Calculated properties

crystal & case & functional & transition-state Co–C bond length for the bond being broken [Å] & rigid-slab imaginary frequency at the first-order saddle point, given as a positive number [1/cm] & transition-state net Bader charge of the adsorbate [e] & E_ZPE(TS) − E_ZPE(IS) [eV] \\
\hline
the reaction Co(CH2CHCH2)(CO)3* → Co(CO)3* + CH2CHCH2* on Si-terminated CoSi2(111) precovered with 16.1 Si per nm² & 1.49 nm² cell & rev-vdW-DF2 & 2.58 & 102 & -1.06 & -0.08 \\